Calculated properties

Compound	Space group	Method	Computed energy band gap [eV]
CsBaBr3	Pnma, No. 62	HSE06	5.56